| Crystal | Symmetry | System | Theory | Length of the most stretched Zn–O bond at 6% biaxial strain [angstrom] | Length of the most stretched Zn–O bond at 6.5% biaxial strain [angstrom] | Length of the most stretched Zn–O bond at 7% biaxial strain [angstrom] | Length of the most stretched Zn–O bond at 8% biaxial strain [angstrom] |
|---|---|---|---|---|---|---|---|
| hexagonal ZnO | No. 186 | hexagonal wurtzite, stretched by the same strain along both axes in (0001), thickness unconstrained | r2SCAN | 2.020 | 2.021 | 2.002 | 2.020 |